DFT results

We ran hybrid DFT (HSE06) on Tl2FeSe2 (space group Ibam) (on the lattice of K2FeSe2) and found that its calculated E_gap is 1.06 eV.

We ran hybrid DFT (HSE06) on ScTe (space group P6_3/mmc, hexagonal) (+2% biaxial strain in the (0001) plane) and found that its calculated E_gap is 0.00 eV.

When MoO6Sr3 (space group C2/m, monoclinic) (-1.5% uniaxial strain along [010]) is calculated with GW (G0W0@r2SCAN), the calculated E_gap is 3.92 eV.

We ran M06-SX on AlAs3BGa (space group Cm, monoclinic) (on the lattice of GaAlBP3) and found that its calculated E_gap is 1.21 eV.

We ran WC on CuNi2Sn4 (space group R-3m, rhombohedral) (on the lattice of Ni2AuSn4) and found that its calculated E_gap is 0.00 eV.

When BrCl2Li2Rb (space group Immm, orthorhombic) (+1.6% uniaxial strain along [010], other dimensions held) is calculated with hybrid DFT (HSE06), the calculated E_gap is 6.01 eV.

When Br6IK (space group P-1, triclinic) is calculated with hybrid DFT (HSE06), the calculated E_gap is 2.76 eV.

We ran DFT (PBEsol) on MgHg2ZnTe4 (space group Pmm2) and found that its calculated E_gap is 0.32 eV.

We ran PBEsol+DMFT on Fe6In2SnSb (space group P-6m2) and found that its calculated E_gap is 0.00 eV.

We ran HSE03 on Pt7Sn (space group Fm-3m, cubic) and found that its calculated E_gap is 0.00 eV.

When MgSSeZn (space group Pm, monoclinic) (+1.6% biaxial strain in the (001) plane) is calculated with DD-r2SCANH, the calculated E_gap is 3.70 eV.

When BiIn4S3 (space group I4/mmm, tetragonal) (at 3 GPa) is calculated with hybrid DFT (HSE06), the calculated E_gap is 0.00 eV.